First-principles data

tetragonal CuO (#131), (101) slab, 10.1 Å thick layer
functional: LDA+U
work function: 5.58 eV
expt.: CuO (tenorite, C2/c): work function 5.3 eV